Crystal; System; Theory; Remark; Thermodynamic charge-state transition energy (+1/0) measured from the valence band top of amorphous InGa3Zn2O8 [eV]; E_C − E_t (+1/0, a-InGa3Zn2O8) [eV]; Thermodynamic charge-state transition energy (+1/0) measured from the valence band top of amorphous Al2O3 [eV]; E_C − E_t (+1/0, a-Al2O3) [eV]; Thermodynamic charge-state transition energy (0/-1) measured from the valence band top of amorphous InGa3Zn2O8 [eV]; E_C − E_t (0/-1, a-InGa3Zn2O8) [eV]
O-site N near the a-Al2O3/a-InGa3Zn2O8 interface; site in the amorphous Al2O3 film, 1.8 Å off interface 1, bonds to 2 aluminum and 1 gallium; HSE06; "one site in one model; this method missed its lab check"; 1.92; 0.94; 1.63; 3.81; 2.47; 0.39